We ran PBE+D3(BJ) on trigonal ZnPbI4 (P3m1, no. 156) (-1.2% biaxial strain in the (0001) plane) and found that its computed minimum vertical band gap is 2.140 eV.
We ran HSE06@PBE on orthorhombic Ga2InP2As (Imm2, no. 44) (+2.4% uniaxial strain along [100]) and found that its computed minimum vertical band gap is 1.488 eV.